1. vanadium carbide (VC) [No. 225], in tension along [100], other stresses relaxed: r2SCAN d(V–C) of the most stretched bond at tensile strain ε = 0% 2.072 Å, d(V–C) of the most stretched bond at tensile strain ε = 1% 2.093 Å, d(V–C) of the most stretched bond at tensile strain ε = 2.5% 2.124 Å